Calculated properties

At the r²SCAN+rVV10 level, C5H12CdCl3N (space group Cc) shows a gap slope with pressure of 72.7 meV/GPa, a computed gap slope with log volume of -1.26 eV, a computed least direct gap slope with log volume of -1.26 eV and a hydrostatic bulk modulus of 17.3 GPa. At the r²SCAN+rVV10 level, I8K3PbRb3 (space group R-3m) shows a mean Bader charge (Rb) of 0.82 e, a mean Bader charge (K) of 0.83 e, a mean Bader charge (Pb) of 1.02 e and a mean Bader charge (I) of -0.75 e. At the HSE06 level, Ho3S8Tl3U (space group R-3m) (remark: 4f levels left out) shows a computed least direct gap of 2.38 eV. According to r²SCAN shifted to the HSE06 gap, MoO6Sm2 (space group C2/c) (remark: 4f levels left out) has an onset of direct absorption at 1 per μm of 3.97 eV, a computed onset above band gap of 0.52 eV, an onset of direct absorption at 10 per μm of 4.38 eV, a direct absorption at 589 nm of 0.00 per μm and an efficiency of an ideal solar cell 0.5 μm thick by direct absorption of 0.2 %. According to r2SCAN, LaHf2Ni9 (space group R-3m) has a resistivity times mean free path along worst axis of 18.3 ×10⁻¹⁶ Ω m² and a spin polarisation of current of -3 %. According to r2SCAN, N8Zr7 (space group P-1) has a mean Bader charge (Zr) of 2.13 e and a mean Bader charge (N) of -1.86 e. According to r²SCAN+rVV10, DyRb3Se6Y2 (space group C2/m) has a formation energy of -2.0 eV/atom. According to r²SCAN+U, CaFeF4 (space group C2/c) has a nearest neighbours (Fe–F) of 2.00 Å and a nearest neighbours (Ca–F) of 2.29 Å.